Simulation summary

DFT-PBEsol predicts that the (010) surface of MgNi5 (Cmmm) (10.7 Å film) has a net magnetic moment of 0.40 μB per atom.